Calculated properties

With r2SCAN+SOC, we obtain for electrons in the conduction band of MgS2O6F2 (P-3) a maximum S²σ/τ at room temperature of 3.2 ×10¹⁰ W/(m K² s), a maximum S²σ/τ at 600 K of 9.0 ×10¹⁰ W/(m K² s) and a maximum S²σ/τ at 900 K of 16 ×10¹⁰ W/(m K² s).
With HSE06 hybrid DFT, we obtain for electrons in Dy(OH)2Cl (P21/m) a maximum S²σ/τ at room temperature of 4.1 ×10¹⁰ W/(m K² s), a maximum S²σ/τ at 600 K of 12 ×10¹⁰ W/(m K² s) and a maximum S²σ/τ at 900 K of 22 ×10¹⁰ W/(m K² s).
With r2SCAN+SOC, we obtain for holes in L12 Pd3Sn (Pm-3m) (remark: The undoped crystal's own electrons and holes change the coefficient by 10 μV/K or more up to 10²¹ per cm³ at 300 K, up to 10²¹ at 600 K and up to 10²¹ at 900 K, and the second set's often at heavier doping and lower temperature too. Those values hang on the overlap, and on giving electrons and holes the same relaxation time) a maximum S²σ/τ at room temperature of 23 ×10¹⁰ W/(m K² s), a maximum S²σ/τ at 600 K of 53 ×10¹⁰ W/(m K² s) and a maximum S²σ/τ at 900 K of 64 ×10¹⁰ W/(m K² s).
Calculations on holes in PbZrO3 (Cm) with HSE06+SOC yield a maximum S²σ/τ at room temperature of 8.9 ×10¹⁰ W/(m K² s), a maximum S²σ/τ at 600 K of 29 ×10¹⁰ W/(m K² s) and a maximum S²σ/τ at 900 K of 49 ×10¹⁰ W/(m K² s).
Calculations on electrons in the conduction band of double perovskite Ba2HoSbO6 with HSE06 hybrid DFT yield a maximum S²σ/τ at room temperature of 5.1 ×10¹⁰ W/(m K² s), a maximum S²σ/τ at 600 K of 18 ×10¹⁰ W/(m K² s) and a maximum S²σ/τ at 900 K of 36 ×10¹⁰ W/(m K² s).
With r2SCAN+SOC, we obtain for electrons in CaTi(BO3)2 (R-3) (remark: The electrons are so heavy that they may hop rather than move in bands, which the calculation assumes) a maximum S²σ/τ at room temperature of 17 ×10¹⁰ W/(m K² s), a maximum S²σ/τ at 600 K of 14 ×10¹⁰ W/(m K² s) and a maximum S²σ/τ at 900 K of 12 ×10¹⁰ W/(m K² s).
With HSE06+SOC, we obtain for electrons in the conduction band of K3AuO (Pm-3m) a maximum S²σ/τ at room temperature of 9.0 ×10¹⁰ W/(m K² s), a maximum S²σ/τ at 600 K of 25 ×10¹⁰ W/(m K² s) and a maximum S²σ/τ at 900 K of 45 ×10¹⁰ W/(m K² s).
With HSE06+SOC, we obtain for electrons in the conduction band of Ca2ZnO3 (Cmc21) a maximum S²σ/τ at room temperature of 2.7 ×10¹⁰ W/(m K² s), a maximum S²σ/τ at 600 K of 7.5 ×10¹⁰ W/(m K² s) and a maximum S²σ/τ at 900 K of 14 ×10¹⁰ W/(m K² s).
With HSE06+SOC, we obtain for holes in CuAuTeSe3 (P21/m) a maximum S²σ/τ at 600 K for abs(S) ≥ 100 μV/K of 12 ×10¹⁰ W/(m K² s).
With HSE06+SOC, we obtain for holes in zinc-blende BP (F-43m) a maximum S²σ/τ at room temperature of 14 ×10¹⁰ W/(m K² s), a maximum S²σ/τ at 600 K of 41 ×10¹⁰ W/(m K² s) and a maximum S²σ/τ at 900 K of 73 ×10¹⁰ W/(m K² s).
With HSE06+SOC, we obtain for electrons in the conduction band of orthorhombic perovskite YScO3 a maximum S²σ/τ at room temperature of 27 ×10¹⁰ W/(m K² s), a maximum S²σ/τ at 600 K of 41 ×10¹⁰ W/(m K² s) and a maximum S²σ/τ at 900 K of 44 ×10¹⁰ W/(m K² s).
Calculations on electrons in the conduction band of Ca3MgO4 (Cmmm) with HSE06+SOC yield a maximum S²σ/τ at room temperature for abs(S) ≥ 100 μV/K of 6.5 ×10¹⁰ W/(m K² s) and a maximum S²σ/τ at 600 K for abs(S) ≥ 100 μV/K of 29 ×10¹⁰ W/(m K² s).
Calculations on holes in BiSb3Te6 (Cm) with r2SCAN+SOC (remark: The undoped crystal's own electrons and holes change the coefficient by 10 μV/K or more up to 10¹⁸ per cm³ at 300 K, up to 10¹⁹ at 600 K and up to 10²⁰ at 900 K, and the second set's often at heavier doping and lower temperature too. Those values hang on the gap, and on giving electrons and holes the same relaxation time. r2SCAN usually makes a gap too narrow. HSE06 gives these bands a gap of 0.12 eV) yield a maximum S²σ/τ at room temperature of 21 ×10¹⁰ W/(m K² s), a maximum S²σ/τ at 600 K of 38 ×10¹⁰ W/(m K² s) and a maximum S²σ/τ at 900 K of 47 ×10¹⁰ W/(m K² s).
With r2SCAN+SOC, we obtain for electrons in the conduction band of LiCdBO3 (P-6) a maximum S²σ/τ at room temperature of 2.9 ×10¹⁰ W/(m K² s), a maximum S²σ/τ at 600 K of 8.1 ×10¹⁰ W/(m K² s) and a maximum S²σ/τ at 900 K of 15 ×10¹⁰ W/(m K² s).
With r2SCAN+SOC, we obtain for holes in C5H5Cs (Pnma) (remark: The holes are so heavy that they may hop rather than move in bands, which the calculation assumes) a maximum S²σ/τ at room temperature of 18 ×10¹⁰ W/(m K² s), a maximum S²σ/τ at 600 K of 20 ×10¹⁰ W/(m K² s) and a maximum S²σ/τ at 900 K of 20 ×10¹⁰ W/(m K² s).
With HSE06+SOC, we obtain for holes in pyrite-type PtP2 a maximum S²σ/τ at room temperature of 28 ×10¹⁰ W/(m K² s), a maximum S²σ/τ at 600 K of 72 ×10¹⁰ W/(m K² s) and a maximum S²σ/τ at 900 K of 120 ×10¹⁰ W/(m K² s).
With HSE06+SOC, we obtain for electrons in the conduction band of iridarsenite (IrAs2) a maximum S²σ/τ at room temperature of 15 ×10¹⁰ W/(m K² s), a maximum S²σ/τ at 600 K of 43 ×10¹⁰ W/(m K² s) and a maximum S²σ/τ at 900 K of 67 ×10¹⁰ W/(m K² s).
With HSE06+SOC, we obtain for holes in CsLaS2 (R-3m) a maximum S²σ/τ at room temperature of 24 ×10¹⁰ W/(m K² s), a maximum S²σ/τ at 600 K of 45 ×10¹⁰ W/(m K² s) and a maximum S²σ/τ at 900 K of 56 ×10¹⁰ W/(m K² s).
With HSE06+SOC, we obtain for electrons in the conduction band of barite (BaSO4) a maximum S²σ/τ at room temperature of 3.8 ×10¹⁰ W/(m K² s), a maximum S²σ/τ at 600 K of 8.8 ×10¹⁰ W/(m K² s) and a maximum S²σ/τ at 900 K of 15 ×10¹⁰ W/(m K² s).
Calculations on holes in NaZn4As3 (R-3m) with r2SCAN+SOC (remark: The undoped crystal's own electrons and holes change the coefficient by 10 μV/K or more up to 10¹⁹ per cm³ at 600 K and up to 10²⁰ at 900 K, and the second set's often at heavier doping and lower temperature too. Those values, of which some even have their sign reversed, hang on the gap, and on giving electrons and holes the same relaxation time. r2SCAN usually makes a gap too narrow. HSE06 gives these bands a gap of 0.66 eV) yield a maximum S²σ/τ at room temperature of 4.5 ×10¹⁰ W/(m K² s), a maximum S²σ/τ at 600 K of 14 ×10¹⁰ W/(m K² s) and a maximum S²σ/τ at 900 K of 26 ×10¹⁰ W/(m K² s).
Calculations on holes in CrP2 (C2/m) with r2SCAN+SOC (remark: The undoped crystal's own electrons and holes change the coefficient by 10 μV/K or more up to 10²¹ per cm³ at 300 K, up to 10²¹ at 600 K and up to 10²¹ at 900 K, and the second set's often at heavier doping and lower temperature too. Those values hang on the overlap, and on giving electrons and holes the same relaxation time. r2SCAN can close a real gap. HSE06 gives these bands no gap) yield a maximum S²σ/τ at room temperature of 1.1 ×10¹⁰ W/(m K² s), a maximum S²σ/τ at 600 K of 2.8 ×10¹⁰ W/(m K² s) and a maximum S²σ/τ at 900 K of 3.0 ×10¹⁰ W/(m K² s).
Calculations on electrons in the conduction band of BaAg2SnS4 (I222) with HSE06+SOC yield a maximum S²σ/τ at room temperature of 2.4 ×10¹⁰ W/(m K² s), a maximum S²σ/τ at 600 K of 6.3 ×10¹⁰ W/(m K² s) and a maximum S²σ/τ at 900 K of 11 ×10¹⁰ W/(m K² s).
Calculations on electrons in CdI2-type SiS2 (P-3m1) with HSE06+SOC yield a maximum S²σ/τ at room temperature of 29 ×10¹⁰ W/(m K² s), a maximum S²σ/τ at 600 K of 66 ×10¹⁰ W/(m K² s) and a maximum S²σ/τ at 900 K of 100 ×10¹⁰ W/(m K² s).
With HSE06+SOC, we obtain for holes in CsLiSO4 (Pnma) a maximum S²σ/τ at room temperature of 10 ×10¹⁰ W/(m K² s), a maximum S²σ/τ at 600 K of 13 ×10¹⁰ W/(m K² s) and a maximum S²σ/τ at 900 K of 13 ×10¹⁰ W/(m K² s).
Calculations on holes in LiSr2Ge3 (Fmmm) with HSE06+SOC yield a maximum S²σ/τ at room temperature of 0.088 ×10¹⁰ W/(m K² s), a maximum S²σ/τ at 600 K of 0.20 ×10¹⁰ W/(m K² s) and a maximum S²σ/τ at 900 K of 0.20 ×10¹⁰ W/(m K² s).
Calculations on holes in Cu2HgSiSe4 (Pmn21) with r2SCAN+SOC (remark: The undoped crystal's own electrons and holes change the coefficient by 10 μV/K or more up to 10¹⁹ per cm³ at 600 K and up to 10²⁰ at 900 K, and the second set's often at heavier doping and lower temperature too. Those values, of which some even have their sign reversed, hang on the gap, and on giving electrons and holes the same relaxation time. r2SCAN usually makes a gap too narrow. HSE06 gives these bands a gap of 1.01 eV) yield a maximum S²σ/τ at room temperature of 8.5 ×10¹⁰ W/(m K² s), a maximum S²σ/τ at 600 K of 27 ×10¹⁰ W/(m K² s) and a maximum S²σ/τ at 900 K of 42 ×10¹⁰ W/(m K² s).
Calculations on electrons in Zn2PtO4 (P4322) with HSE06+SOC yield a maximum S²σ/τ at room temperature of 10 ×10¹⁰ W/(m K² s), a maximum S²σ/τ at 600 K of 24 ×10¹⁰ W/(m K² s) and a maximum S²σ/τ at 900 K of 34 ×10¹⁰ W/(m K² s).
Calculations on holes in cubic double perovskite Sr2ZnWO6 with r2SCAN+SOC yield a maximum S²σ/τ at room temperature of 49 ×10¹⁰ W/(m K² s), a maximum S²σ/τ at 600 K of 98 ×10¹⁰ W/(m K² s) and a maximum S²σ/τ at 900 K of 120 ×10¹⁰ W/(m K² s).
Calculations on electrons in the conduction band of TlSbP2S6 (P21) with r2SCAN+SOC yield a maximum S²σ/τ at room temperature of 6.5 ×10¹⁰ W/(m K² s), a maximum S²σ/τ at 600 K of 14 ×10¹⁰ W/(m K² s) and a maximum S²σ/τ at 900 K of 17 ×10¹⁰ W/(m K² s).
Calculations on electrons in Sr3Ga3SbSi2O14 (P321) with r2SCAN+SOC yield a maximum S²σ/τ at room temperature of 2.7 ×10¹⁰ W/(m K² s), a maximum S²σ/τ at 600 K of 7.4 ×10¹⁰ W/(m K² s) and a maximum S²σ/τ at 900 K of 13 ×10¹⁰ W/(m K² s).
With HSE06+SOC, we obtain for holes in AgCu2AsS4 (I-42m) a maximum S²σ/τ at room temperature of 15 ×10¹⁰ W/(m K² s), a maximum S²σ/τ at 600 K of 44 ×10¹⁰ W/(m K² s) and a maximum S²σ/τ at 900 K of 68 ×10¹⁰ W/(m K² s).
With HSE06+SOC, we obtain for electrons in the conduction band of ordered Zr0.75Ti0.25S2 (R-3m) a maximum S²σ/τ at room temperature for abs(S) ≥ 100 μV/K of 11 ×10¹⁰ W/(m K² s).